Formula  Space group  Functional  Volume [Å³/atom]
FeCuZn  Pbcm  r2SCAN  12.3